Computed values

compound; space group; theory; remark; result
N4ScTi3; Pm-3m; PBE; -; "density of states within about 0.2 eV of the Fermi energy 0.390 states/eV per atom; arithmetic mean of the Voigt and Reuss shear moduli 181.5 GPa; E_Hill 440.1 GPa; elastic constant C11 536.8 GPa; elastic constant C12 114.0 GPa; elastic constant C44 164.0 GPa"
Cs2I6Pd; Fm-3m; PBE; doubtful: the gap is so narrow that the bands may be crossed or inverted; calculated direct gap Eg,dir 0.155 eV